| Formula | Symmetry | Method | HSE06 hole DOS mass [m_0] |
|---|---|---|---|
| BaCd$_{2}$P$_{2}$ | P-3m1 | HSE06 with spin-orbit coupling where it matters, at 300 K | 0.49 |